formula, symmetry, system, method, remark, result, lab value
LiCl, P63mc, -0.8% uniaxial strain along [0001], DFT-PBE, -, calculated bandgap 5.94 eV, "unstrained LiCl (NaCl structure, Fm-3m): band gap 9.4 eV"
MgZnO2, P-4m2, -1.2% biaxial strain in the (100) plane, RPBE, -, E(ε) − E(0) 2.744 meV atom⁻¹; average in-plane stress (tensile positive) -2.336 GPa, -
Cu4Ni, C2/m, -1.5% (001) biaxial strain, DFT-PBE, -, volume per atom 11.6 Å³ per atom, -
SrPI, I4mm, -, DFT-PBEsol, -, D_calc 4.116 g cm⁻³; mean nearest-neighbour distance 2.752 Å; unit-cell edge length a 4.226 Å; lattice parameter c 11.09 Å; avg. 1NN shell distance (I site) 2.604 Å, -
cubic MoO3, -, in the OsO3 lattice, PET-MAD-S 1.6 (machine-learned potential), -, polycrystalline P-wave velocity 9.541 km s⁻¹; aggregate shear-wave velocity VS 5.150 km s⁻¹; Debye temperature (elastic) 728.1 K, "unstrained MoO3 (Pnma): Debye temperature 340 K (calorimetric, specific heat)"
TiIn2ZnN4, P-6m2, -, DFT-PBEsol, -, volume per atom 13.1 Å³ per atom, -
HgMg3STe3, Pmm2, uniaxial strain ε = +0.5% along [100], DFT-PBEsol, -, longest S–neighbour distance in the first coordination sphere 2.638 Å; average transverse strain -0.173 %, -
Co4ErAs12, Im-3, -, DFT-PBE, -, E_f -0.35 eV atom⁻¹, -
Sn3GeTe4, R3m, +1.2% (10-10) biaxial strain, DFT-PBEsol, -, lattice parameter c 10.96 Å; D_calc 6.415 g cm⁻³; mean nearest-neighbour distance 2.954 Å; shortest bond length from Te to its first coordination sphere 2.855 Å; longest Te–neighbour distance in the first coordination sphere 3.409 Å; relative change in the (10-10) interplanar spacing -1.022 %, -
Fe6TeSe5, R3, 8 GPa, DFT-PBE, -, largest local magnetic moment (spin contribution) 2.465 μB, -
NbTaLi2O6, R3, +0.75% (10-10) biaxial strain, RPBE, -, calculated bandgap 4.02 eV, -
Y2InGaN4, P2/m, -, DFT-PBEsol, -, K0 177 GPa, -
MoCrN2, P63/mmc, -, MACE-MPA-0 (machine-learned potential), -, K0 394 GPa, -
Mo3WS8, P-6m2, uniaxial strain ε = -0.75% along [11-20], PBE+D3(BJ), doubtful, CBM effective mass 0.58 m_0, -
VTi2WO8, C2/m, -0.5% (010) biaxial strain, DFT-PBE, -, longest O–neighbour distance in the first coordination sphere 2.042 Å; relative change in the (010) interplanar spacing 0.371 %, -
Ga2AuLi, Fm-3m, -, DFT-PBEsol, -, C44 39.26 GPa; polycrystalline Poisson's ratio ν (Hill average) 0.409, -
CaVCrO4, Imma, -, PET-OMat-S (machine-learned potential), -, modulus of rigidity (Hill average) 31.49 GPa; polycrystalline Young's modulus (Hill) 88.24 GPa, -
hcp Co, -, -, DFT-PBEsol, -, mean density of states in a window of roughly ±0.2 eV centred on EF 0.826 states/eV per atom; Fermi velocity averaged over the Fermi surface 3.585 10⁵ m/s; spin polarization near EF -63.20 %; largest local magnetic moment (spin contribution) 1.675 μB; energy relative to bcc -117.0 meV atom⁻¹, "ordered moment 1.72 μB (for Co, 0 K, neutron diffraction)"
Zr2PbBaO6, P4/mmm, uniaxial strain ε = +1.6% along [001], DFT-PBEsol, -, unit-cell edge length a 4.150 Å; lattice parameter c 8.456 Å; D_calc 7.103 g cm⁻³; mean nearest-neighbour distance 2.255 Å; shortest bond length from Zr to its first coordination sphere 2.075 Å; longest Zr–neighbour distance in the first coordination sphere 2.136 Å, -
AlGa, C2/m, +2% (001) biaxial strain, DFT (LDA), -, Fermi velocity averaged over the Fermi surface 12.95 10⁵ m/s, -
In4Co4La3, C2/m, -, DFT-PBE, -, volume per atom 21.8 Å³ per atom, -
MnCrSb2, P-3m1, -, DFT-PBE, -, unit-cell edge length a 4.049 Å; lattice parameter c 5.672 Å; D_calc 7.227 g cm⁻³; mean nearest-neighbour distance 2.733 Å, -
TiCl2, Fm-3m, -, DFT-PBE, -, largest local magnetic moment (spin contribution) 1.636 μB, -
Mg2SiGeO6, R3, -, PET-OMat-S (machine-learned potential), -, modulus of rigidity (Hill average) 103.5 GPa; polycrystalline Young's modulus (Hill) 259.4 GPa; C11 371.8 GPa; C12 131.6 GPa; C13 72.41 GPa; C33 299.4 GPa, -